Computed values

1. Si4O5N2/Si(001) interface, Si atom (bonded to 1 H at 1.50 Å, 1 O at 1.64 Å and 2 Si at 2.36 to 2.39 Å; 3.1 Å from the defect's centre; 1.0 Å into the Si from the interface) at a regular Si-Si bond with added 2 H (charge 0; 1.0 Å into the Si from the interface) in a stack: HSE06 ΔSCF (remark: atoms' shifts narrowly missed their lab check; one small model of the interface; a bond of the stack has broken; the frozen core made Si's shifts 12% too large in test molecules) change in the same atom's Si 2p binding energy on introducing the defect -0.10 eV
2. (001)Si/SiO2 structure at 1.5% equibiaxial compressive strain, Si atom (bonded to 4 O at 1.61 to 1.62 Å; bonded to the added O; 3.4 Å into the amorphous SiO2 from the interface) at interstitial O (charge -1; spin moment 1 μB; 4.1 Å into the amorphous SiO2 from the interface) in a stack: r²SCAN ΔSCF on HSE06 geometries (remark: atoms' shifts narrowly missed their lab check; one small model of the interface; the mean of any spin-split line; includes a wider rearrangement of the stack; atoms move off their sites; a lower structure may be missing; the frozen core made Si's shifts 12% too large in test molecules; includes this model's interface dipole; not converged with the cell's size) ΔE_B(Si 2p) referenced to the mean E_B inside the Si without the defect 3.53 eV
3. 4H-SiC (space group P63mc), Si on C's site next to vanadium (V, which isn't a vacancy) on Si's site, 4H polytype, charge +3, on the C site with 4 Si at 1.88 to 1.90 Å, atom: Si with 3 C at 1.83 to 1.94 Å and 1 V at 2.33 Å, 2.0 Å from the defect: r²SCAN ΔSCF (remark: such values missed their lab check; the frozen core may make Si's shifts 10 to 20% too large) ΔE_B(Si 2p) relative to the same site in the perfect lattice 0.78 eV, Si 2p core-level shift with respect to the site-averaged pristine bulk value 0.76 eV, initial-state contribution to the Si 2p core-level shift relative to the same site in the perfect crystal 1.15 eV, ΔE_B(Si 2p) due to final-state effects (vs. the same site in the pristine host) -0.37 eV
4. SiO2 on (11-20)-oriented SiC (4H polytype), Si atom (bonded to 2 O at 1.62 to 1.84 Å and 2 C at 1.85 to 1.87 Å; 1.9 Å from the defect's centre; 0.7 Å into the 4H-SiC from the interface) at a C vacancy (charge +2; 0.8 Å into the 4H-SiC from the interface) in a stack: HSE06 ΔSCF (remark: atoms' shifts narrowly missed their lab check; one small model of the interface; atoms move off their sites; the frozen core made Si's shifts 12% too large in test molecules) change in the same atom's Si 2p binding energy on introducing the defect 2.21 eV
5. HfO2/SiO2 on Si0.5Ge0.5(001) strained to Si, Si atom (bonded to 1 O at 1.65 Å, 2 Ge at 2.39 to 2.42 Å and 1 Si at 2.48 Å; 1.3 Å from the defect's centre; 0.4 Å into the Si0.5Ge0.5 from the Si0.5Ge0.5/SiO2 interface at the channel's upper face) at an O vacancy (charge 0; 0.1 Å into the amorphous SiO2 from the Si0.5Ge0.5/SiO2 interface at the channel's upper face) in a stack: HSE06 ΔSCF (remark: atoms' shifts narrowly missed their lab check; one small model of the interface; the alloy is an ordered stand-in; the frozen core made Si's shifts 12% too large in test molecules) Si 2p core-level shift (CLS) from the mean binding energy inside the Si0.5Ge0.5 in the absence of the defect 1.11 eV
6. HfO2/SiO2 on (001) Si0.75Ge0.25 coherently strained to silicon, Si atom (bonded to 1 O at 1.64 Å, 1 S at 2.03 Å and 2 Ge at 2.43 to 2.44 Å; bonded to the added S; at the Si0.75Ge0.25/SiO2 interface at the channel's lower face) at a Si dangling bond (backed by two Ge and one O) with added S (charge -1; 0.9 Å into the amorphous SiO2 from the Si0.75Ge0.25/SiO2 interface at the channel's lower face) in a stack: HSE06 ΔSCF (remark: atoms' shifts narrowly missed their lab check; one small model of the interface; the alloy is an ordered stand-in; the frozen core made Si's shifts 12% too large in test molecules) Si 2p core-level shift (CLS) from the mean binding energy inside the Si0.75Ge0.25 in the absence of the defect 0.71 eV
7. SiO2/strained-Si0.5Ge0.5(001) (in-plane lattice constant of Si), Si atom (bonded to 1 H at 1.47 Å, 2 O at 1.62 to 1.76 Å and 1 Si at 2.31 Å; bonded to the added H; 0.2 Å into the Si0.5Ge0.5 from the interface) at interstitial H (charge +1; 0.4 Å into the amorphous SiO2 from the interface) in a stack: r²SCAN ΔSCF on HSE06 geometries (remark: atoms' shifts narrowly missed their lab check; one small model of the interface; the alloy is an ordered stand-in; includes a wider rearrangement of the stack; the frozen core made Si's shifts 12% too large in test molecules) Si 2p core-level shift (CLS) from the mean binding energy inside the Si0.5Ge0.5 in the absence of the defect 2.76 eV
8. monoclinic ZrO2 (space group P21/c), Sc on Zr's site next to Si on Zr's site, charge -1, atom: Si with 4 O at 1.64 to 1.72 Å, part of the defect: r²SCAN ΔSCF (remark: such values missed their lab check; the frozen core may make Si's shifts 10 to 20% too large) Si 2p BE shift referenced to the silicon-on-zirconium defect with charge 0 -0.33 eV, Si 2p BE shift due to initial-state effects, relative to the Si-on-Zr defect at q = 0 -0.34 eV, core-hole screening contribution to the Si 2p binding-energy shift with respect to substitutional Si_Zr with charge 0 0.01 eV
9. pseudomorphic Si0.5Ge0.5/Si(001), Si atom (bonded to 3 Si at 2.35 to 2.42 Å; 3.5 Å from the defect's centre; 3.4 Å into the Si from the interface) at a Si vacancy (charge -2; 3.4 Å into the Si from the interface) in a stack: PBEsol ΔSCF on HSE06 geometries (remark: atoms' shifts narrowly missed their lab check; one small model of the interface; the frozen core made Si's shifts 12% too large in test molecules) change in the same atom's Si 2p binding energy on introducing the defect -0.75 eV, Si 2p initial-state shift referenced to the same atom without the defect -0.56 eV, final-state (screening) contribution to the Si 2p binding energy shift relative to the same atom in the defect-free structure -0.19 eV
10. SiO2/strained-Si0.75Ge0.25(110) (in-plane lattice constant of Si), Si atom (bonded to 1 B at 2.07 Å, 2 Si at 2.35 to 2.36 Å and 1 Ge at 2.45 Å; bonded to the added B; 0.8 Å into the Si0.75Ge0.25 from the interface) at a Si dangling bond (backed by two O and one Si) with B in place of the Si (charge 0; 1.1 Å into the amorphous SiO2 from the interface) in a stack: PBEsol ΔSCF on HSE06 geometries (remark: atoms' shifts narrowly missed their lab check; one small model of the interface; the frozen core made Si's shifts 12% too large in test molecules) change in the same atom's Si 2p binding energy on introducing the defect 0.06 eV, Si 2p initial-state shift referenced to the same atom without the defect 0.02 eV, final-state (screening) contribution to the Si 2p binding energy shift relative to the same atom in the defect-free structure 0.04 eV
11. Si3N4/Al0.25Ga0.75N (polar faces), Si atom (bonded to 4 N at 1.68 to 1.89 Å; 3.3 Å from the defect's centre; 5.0 Å into the amorphous Si3N4 from the interface at the N face (000-1) of Al0.25Ga0.75N) at an N vacancy (charge +3; 3.7 Å into the amorphous Si3N4 from the interface at the N face (000-1) of Al0.25Ga0.75N) in a stack: r²SCAN ΔSCF on HSE06 geometries (remark: atoms' shifts narrowly missed their lab check; one small model of the interface; includes a wider rearrangement of the stack; atoms move off their sites; a bond of the stack has broken; the frozen core made Si's shifts 12% too large in test molecules) change in the same atom's Si 2p binding energy on introducing the defect 1.33 eV
12. orthorhombic Hf0.5Zr0.5O2(100) on amorphous SiO2, Si atom (bonded to 4 O at 1.58 to 1.78 Å; 2.6 Å from the defect's centre; 4.9 Å into the amorphous SiO2 from the interface) at an O vacancy (charge +2; 3.0 Å into the amorphous SiO2 from the interface) in a stack: HSE06 ΔSCF (remark: atoms' shifts narrowly missed their lab check; one small model of the interface; the alloy is an ordered stand-in; the frozen core made Si's shifts 12% too large in test molecules) change in the same atom's Si 2p binding energy on introducing the defect 2.15 eV
13. Al2O3/Si(001) interface, Si atom (bonded to 1 H at 1.54 Å, 1 O at 1.70 Å and 2 Si at 2.31 to 2.35 Å; bonded to the added H; 0.7 Å into the Si from the interface) at interstitial H (charge -1; 0.9 Å into the Si from the interface) in a stack: HSE06 ΔSCF (remark: atoms' shifts narrowly missed their lab check; one small model of the interface; the frozen core made Si's shifts 12% too large in test molecules) ΔE_B(Si 2p) referenced to the mean E_B inside the Si without the defect 0.88 eV
14. amorphous SiO2/amorphous InGaZnO4 heterostructure, Si atom (bonded to 3 O at 1.58 to 1.69 Å and 1 Si at 2.39 Å; 1.4 Å from the defect's centre; 2.0 Å into the amorphous SiO2 from the interface) at an O vacancy (charge 0; 3.2 Å into the amorphous SiO2 from the interface) in a stack: r²SCAN ΔSCF on HSE06 geometries (remark: atoms' shifts narrowly missed their lab check; one small model of the interface; the frozen core made Si's shifts 12% too large in test molecules) silicon 2p binding energy minus its average over the interior of the amorphous SiO2 lacking the defect -1.50 eV
15. Si3N4 on Si(001), Si atom (bonded to 1 N at 1.78 Å and 3 Si at 2.36 to 2.55 Å; 2.5 Å from the defect's centre; 1.5 Å into the Si from the interface) at a Si vacancy (charge -1; spin moment 1 μB; 3.8 Å into the Si from the interface) in a stack: r²SCAN ΔSCF on HSE06 geometries (remark: atoms' shifts narrowly missed their lab check; one small model of the interface; the mean of any spin-split line; atoms move off their sites; the frozen core made Si's shifts 12% too large in test molecules) change in the same atom's Si 2p binding energy on introducing the defect 0.53 eV
16. monoclinic HfO2(001) on amorphous SiO2, Si atom (bonded to 3 O at 1.69 to 1.75 Å and 1 Hf at 2.69 Å; 1.4 Å from the defect's centre; 0.6 Å into the amorphous SiO2 from the interface) at an O vacancy (charge -1; spin moment 1 μB; 0.6 Å into the amorphous SiO2 from the interface) in a stack: r²SCAN ΔSCF on HSE06 geometries (remark: atoms' shifts narrowly missed their lab check; one small model of the interface; the mean of any spin-split line; the frozen core made Si's shifts 12% too large in test molecules) silicon 2p binding energy minus its average over the interior of the amorphous SiO2 lacking the defect -2.85 eV
17. SiO2 on the polar faces of GaN, Si atom (bonded to 3 O at 1.63 to 1.64 Å and 1 Si at 2.37 Å; 1.4 Å from the defect's centre; 2.6 Å into the amorphous SiO2 from the interface at the Ga face (0001) of GaN) at an O vacancy (charge 0; 2.5 Å into the amorphous SiO2 from the interface at the Ga face (0001) of GaN) in a stack: r²SCAN ΔSCF on HSE06 geometries (remark: atoms' shifts narrowly missed their lab check; one small model of the interface; the frozen core made Si's shifts 12% too large in test molecules) change in the same atom's Si 2p binding energy on introducing the defect -0.62 eV
18. HfO2/SiO2 bilayer on (001) silicon, Si atom (bonded to 1 B at 2.05 Å and 3 Si at 2.38 to 2.39 Å; bonded to the added B; 1.7 Å into the Si from the Si/SiO2 interface at the channel's upper face) at a Si dangling bond (backed by two Si and one O) with B in place of the Si (charge 0; 1.0 Å into the Si from the Si/SiO2 interface at the channel's upper face) in a stack: r²SCAN ΔSCF on HSE06 geometries (remark: atoms' shifts narrowly missed their lab check; one small model of the interface; the frozen core made Si's shifts 12% too large in test molecules) change in the same atom's Si 2p binding energy on introducing the defect -0.01 eV